First-principles data

[rev-vdW-DF2 on r2SCAN+rVV10 geometries] amorphous hydrogenated silicon nitride (SiN:H) with 20 atomic percent hydrogen (simulation cell Si44N62H26), reaction Si-H + H2 → Si-H + H2 of one molecule with one Si-H bond, at one Si–H bond of length 1.49 Å chosen for a low saddle-point energy, with nearest neighbours 1 H and 3 N for the attacked atom and 1 Si for the leaving atom (remark: not checked against measurements; the glass is a bond-switching model): energy of the molecule beside the bond before it reacts (relative to the free gas and the empty glass) = -0.01 eV
[PBE0-D3(BJ) on r2SCAN+rVV10 geometries] amorphous silicon oxycarbide with 9% C and no H (modelled as Si42C10O64), reaction Si-O + HF → Si-F + H-O of one molecule with one Si-O bond, at one 1.61 Å bond picked as typical, with the attacked Si bonded to 4 O, and the leaving O to 2 Si at an angle of 122° to the bond (remark: not checked against measurements; the glass is a bond-switching model): energy of the molecule beside the bond before it reacts (relative to the free gas and the empty glass) = -0.36 eV
[r2SCAN+rVV10] BPSG with an atomic ratio B:P:Si = 3:2:14 (modeled as Si28B6P4O75), reaction P-O + H2O → P-OH + H-O of one molecule with one P-O bond, for one 1.56 Å bond taken as typical, with O (linking 1 P and 1 Si at 147°) displaced from the attacked P (4-fold coordinated by O) (remark: not checked against measurements; the glass is a bond-switching model; other bonds change too): energy of the molecule beside the bond before it reacts (relative to the free gas and the empty glass) = -0.71 eV
[PBE0-D3(BJ) on r2SCAN+rVV10 geometries] hydrogenated amorphous silicon carbonitride (SiCN:H) with 39% H (modelled as Si36N22C28H54), reaction Si-CH3 + H2 → Si-H + CH4 of one molecule with one Si-CH3 bond, at one 1.87 Å bond picked for a low transition state, with the attacked Si bonded to 2 N and 2 C, and the leaving C to 3 H and 1 Si at angles of 109°, 110° and 114° to the bond (remark: not checked against measurements; the glass is a bond-switching model): energy of the molecule beside the bond before it reacts (relative to the free gas and the empty glass) = -0.12 eV
[PBE0-D3(BJ) on r2SCAN+rVV10 geometries] a-Si:H with C_H = 10 at.% (simulation cell: H12Si108), reaction Si-Si + H2 → Si-H + H-Si of one molecule with one Si-Si bond, representative site, bond length 2.36 Å, first shell of attacked Si: 4 Si, first shell of leaving Si: 4 Si at 88°, 102°, 111° to the bond (remark: not checked against measurements; a learned potential made the glass; some cells of the glass have a lower form): energy of the molecule beside the bond before it reacts (relative to the free gas and the empty glass) = 0.28 eV
[PBE0-D3(BJ) on r2SCAN+rVV10 geometries] fluorine-doped silicate glass (SiOF) with 7 at% F (Si36F8O68 supercell), reaction Si-O + H2O → Si-OH + H-O of one molecule with one Si-O bond, for one representative 1.62 Å Si–O bond, attacked Si coordinated by 4 O, leaving O by 2 Si, Si–O–Si angle 150° (remark: not checked against measurements; the glass is a bond-switching model): energy of the molecule beside the bond before it reacts (relative to the free gas and the empty glass) = -0.38 eV
[rev-vdW-DF2 on r2SCAN+rVV10 geometries] a-SiCN:H with 21 at.% H (modeled as Si46N32C26H28), reaction Si-H + HF → Si-F + H2 of one molecule with one Si-H bond, at one 1.49 Å bond picked as typical, with the attacked Si bonded to H at 1.49, N at 1.87, C at 1.88 and C at 1.98 Å, and the leaving H to 1 Si (remark: not checked against measurements; the glass is a bond-switching model; this glass's gap and easiest reactions may be those of defects): energy of the molecule beside the bond before it reacts (relative to the free gas and the empty glass) = -0.43 eV
[r2SCAN+rVV10] borosilicate glass with four B to 15 Si (modelled as Si30B8O72), reaction B-O + NH3 → B-NH2 + H-O of one molecule with one B-O bond, at one 1.36 Å bond picked for a low transition state, with the attacked B bonded to 3 O, and the leaving O to 1 B and 1 Si at an angle of 141° to the bond (remark: not checked against measurements; the glass is a bond-switching model): energy of the molecule beside the bond before it reacts (relative to the free gas and the empty glass) = -1.06 eV
[rev-vdW-DF2 on r2SCAN+rVV10 geometries] Si2N2O in the amorphous state, reaction Si-N + NH3 → Si-NH2 + H-N of one molecule with one Si-N bond, for one representative 1.72 Å Si–N bond, attacked Si coordinated by 4 N, leaving N by 3 Si, at 118° and 128° to the breaking bond (remark: not checked against measurements; a learned potential made the glass): energy of the molecule beside the bond before it reacts (relative to the free gas and the empty glass) = 0.80 eV
[r2SCAN+rVV10] Si27C18O45H54 model of organosilicate glass (SiCOH) with a methyl-to-silicon ratio of 2:3, reaction Si-O + H2 → Si-H + H-O of one molecule with one Si-O bond, attack at the Si of one SiO3C1 unit, 1.64 Å bond taken as typical, leaving O shared by 2 Si with a bridging angle of 134° (remark: not checked against measurements; the glass is a bond-switching model): energy of the molecule beside the bond before it reacts (relative to the free gas and the empty glass) = -0.09 eV
[r2SCAN+rVV10] amorphous Ta2O5, reaction Ta-O + NH3 → Ta-NH2 + H-O of one molecule with one Ta-O bond, at one 2.02 Å bond picked as typical, with the attacked Ta bonded to 6 O, and the leaving O to 2 Ta at an angle of 167° to the bond (remark: not checked against measurements; a learned potential made the glass; other bonds change too; the search is unsure in glasses with a metal): energy of the molecule beside the bond before it reacts (relative to the free gas and the empty glass) = -0.94 eV
[PBE0-D3(BJ) on r2SCAN+rVV10 geometries] organosilicate glass (SiCOH) with one methyl group to each Si (modelled as Si22C22O33H66), reaction Si-CH3 + H2 → Si-H + CH4 of one molecule with one Si-CH3 bond, at one 1.85 Å bond picked as typical, with the attacked Si bonded to 3 O and 1 C, and the leaving C to 3 H and 1 Si at angles of 110°, 111° and 112° to the bond (remark: not checked against measurements; the glass is a bond-switching model): energy of the molecule beside the bond before it reacts (relative to the free gas and the empty glass) = -0.02 eV
[r2SCAN+rVV10] Al2SiO5 in the amorphous state, reaction Si-O + H2O → Si-OH + H-O of one molecule with one Si-O bond, for cleavage of one typical Si–O bond of length 1.66 Å, Si center bound to 4 O, departing O bound to 1 Si and 2 Al, angles at O of 106° and 116° to the bond (remark: not checked against measurements; a learned potential made the glass; other bonds change too; the search is unsure in glasses with a metal): energy of the molecule beside the bond before it reacts (relative to the free gas and the empty glass) = -0.97 eV
[r2SCAN on r2SCAN+rVV10 geometries] OSG (SiCOH) with one methyl group per three Si atoms (modeled as Si30C10O55H30), reaction Si-CH3 + H2 → Si-H + CH4 of one molecule with one Si-CH3 bond, one bond chosen for a low TS, 1.84 Å long, coordination 3 O + 1 C at the attacked Si and 3 H + 1 Si at the leaving C, angles to the bond at that C 109°, 110°, 115° (remark: not checked against measurements; the glass is a bond-switching model): energy of the molecule beside the bond before it reacts (relative to the free gas and the empty glass) = 0.00 eV
[rev-vdW-DF2 on r2SCAN+rVV10 geometries] TiO2 in the amorphous state, reaction Ti-O + H2O → Ti-OH + H-O of one molecule with one Ti-O bond, for one representative 2.02 Å Ti–O bond, attacked Ti coordinated by 6 O, leaving O by 3 Ti, at 101° and 138° to the breaking bond (remark: not checked against measurements; a learned potential made the glass; other bonds change too; the search is unsure in glasses with a metal): energy of the molecule beside the bond before it reacts (relative to the free gas and the empty glass) = 1.03 eV
[r2SCAN on r2SCAN+rVV10 geometries] amorphous Hf2Si2O5N2, reaction Hf-N + NH3 → Hf-NH2 + H-N of one molecule with one Hf-N bond, at one 2.01 Å bond picked for a low transition state and for a low product, with the attacked Hf bonded to 4 O and 2 N, and the leaving N to 2 Si and 1 Hf at angles of 121° and 138° to the bond (remark: not checked against measurements; a learned potential made the glass; other bonds change too; the search is unsure in glasses with a metal): energy of the molecule beside the bond before it reacts (relative to the free gas and the empty glass) = -1.14 eV
[r2SCAN on r2SCAN+rVV10 geometries] PSG with a 1:8 P:Si atomic ratio (modeled as Si32P4O74), reaction P-O + HF → P-F + H-O of one molecule with one P-O bond, one site chosen for a low-lying TS, d(P–O) = 1.58 Å, ∠P–O–P = 132°, 4 O on the attacked P, 2 P on the leaving O (remark: not checked against measurements; the glass is a bond-switching model; other bonds change too; the molecule is no longer intact at the start): energy of the molecule beside the bond before it reacts (relative to the free gas and the empty glass) = -0.25 eV
[PBE0-D3(BJ) on r2SCAN+rVV10 geometries] amorphous SiO_x (x = 1.75) in a supercell of composition Si40O70, reaction Si-O + NH3 → Si-NH2 + H-O of one molecule with one Si-O bond, single typical bond, r = 1.63 Å, nearest neighbors 3 O + 1 Si for the attacked Si and 2 Si for the leaving O, θ(Si–O–Si) = 144° (remark: not checked against measurements; the glass is a bond-switching model): energy of the molecule beside the bond before it reacts (relative to the free gas and the empty glass) = -0.50 eV
[r2SCAN on r2SCAN+rVV10 geometries] SiO2 in the amorphous state, reaction Si-O + HCl → Si-Cl + H-O of one molecule with one Si-O bond, one bond chosen for product stability, 1.63 Å long, coordination 4 O at the attacked Si and 2 Si at the leaving O, angle at that O 143° (remark: not checked against measurements; a learned potential made the glass): energy of the molecule beside the bond before it reacts (relative to the free gas and the empty glass) = -0.22 eV
[r2SCAN on r2SCAN+rVV10 geometries] LaAlO3 in the amorphous state, reaction La-O + NH3 → La-NH2 + H-O of one molecule with one La-O bond, for one 2.33 Å bond chosen as representative, with 7 O around the La under attack and 1 Al plus 2 La around the leaving O, at 98° and 131° to the bond (remark: not checked against measurements; a learned potential made the glass; other bonds change too; the search is unsure in glasses with a metal): energy of the molecule beside the bond before it reacts (relative to the free gas and the empty glass) = 1.78 eV
[rev-vdW-DF2 on r2SCAN+rVV10 geometries] amorphous SiBCN with 8% H (modelled as Si28B24N54C8H10), reaction Si-N + NH3 → Si-NH2 + H-N of one molecule with one Si-N bond, at one 1.84 Å bond picked for a low transition state and for a low product, with the attacked Si bonded to 4 N, and the leaving N to 3 Si at angles of 108° and 129° to the bond (remark: not checked against measurements; the glass is a bond-switching model; this glass's gap and easiest reactions may be those of defects): energy of the molecule beside the bond before it reacts (relative to the free gas and the empty glass) = -1.31 eV
[r2SCAN+rVV10] CaMgSi2O6 in the amorphous state, reaction Mg-O + H2O → Mg-OH + H-O of one molecule with one Mg-O bond, at one 2.02 Å bond picked for a low transition state and for a low product, with the attacked Mg bonded to 5 O, and the leaving O to 1 Si, 1 Mg and 1 Ca at angles of 88° and 118° to the bond (remark: not checked against measurements; a learned potential made the glass; other bonds change too; the search is unsure in glasses with a metal; includes a lasting rearrangement of the glass): energy of the molecule beside the bond before it reacts (relative to the free gas and the empty glass) = -1.28 eV
[r2SCAN+rVV10] amorphous SiO_x (x = 1.5) in a supercell of composition Si44O66, reaction Si-Si + NH3 → Si-NH2 + H-Si of one molecule with one Si-Si bond, at one 2.42 Å bond selected for low transition-state energy, attacked Si coordinated by 2 O and 2 Si, leaving Si by 2 O and 2 Si, its other bonds at 102°, 111° and 117° to the breaking bond (remark: not checked against measurements; the glass is a bond-switching model): energy of the molecule beside the bond before it reacts (relative to the free gas and the empty glass) = -0.27 eV
[r2SCAN on r2SCAN+rVV10 geometries] Si52N56H16 supercell representing Si-rich amorphous SiN:H with 13 at% H, reaction Si-N + H2O → Si-OH + H-N of one molecule with one Si-N bond, at one 1.75 Å bond picked for a low transition state, with the attacked Si bonded to 3 N and 1 Si, and the leaving N to 1 H and 2 Si at angles of 109° and 123° to the bond (remark: not checked against measurements; the glass is a bond-switching model): energy of the molecule beside the bond before it reacts (relative to the free gas and the empty glass) = -0.35 eV